Crystal	Symmetry	Case	Theory	Remark	Result
orthorhombic ordered Hf<sub>0.75</sub>Ti<sub>0.25</sub>O<sub>2</sub>	Immm	+3% axial strain in the [100] direction	DFT-PBEsol	-	unit-cell parameter a 6.465 Å; b lattice parameter 6.653 Å; c 6.674 Å; density 8.230 g/cc; mean nearest-neighbor separation 2.017 Å; shortest Ti–neighbor distance in the first coordination shell 1.994 Å
hexagonal Mn-Fe-Sn compound Mn<sub>3</sub>Fe<sub>3</sub>Sn<sub>2</sub>	P-6m2	(0001)-plane biaxial strain: +1.5%	DFT-PBE	-	out-of-plane strain normal to (0001) -1.022 %
HfSeTe	-	sheet	DFT-HSE06	doubtful	ionisation energy 5.7 eV
tetragonal magnesium tin zinc oxide MgSn<sub>2</sub>ZnO<sub>4</sub>	P4mm	-	PBE+D3(BJ)	-	volume 15 Å³ per atom
cubic barium zirconium lead oxide Ba<sub>2</sub>ZrPbO<sub>6</sub>	Fm-3m	-	revTPSS	doubtful	reciprocal of the direction-averaged inverse hole effective mass 1.214 m₀
orthorhombic scandium indium aluminum nitride ScInAlN<sub>3</sub>	Imm2	-1% axial strain in the [001] direction	DFT-PBEsol	-	E(ε) − E(0) 1.338 meV per atom; uniaxial tensile stress (negative in compression) -3.701 GPa
tetragonal Co-Ag-Cu compound Co<sub>4</sub>AgCu<sub>3</sub>	I4/mmm	+1.6% axial strain in the [001] direction	revPBE	-	N(E) within ~0.2 eV of E<sub>F</sub> 0.927 states/eV per atom; spin polarisation near the Fermi level -68.10 %; largest single-site spin moment (m<sub>max</sub>) 1.789 Bohr magnetons
tetragonal calcium manganese osmium oxide Ca<sub>2</sub>MnOsO<sub>6</sub>	I4/m	-	PBE+U	-	volume 12 Å³ per atom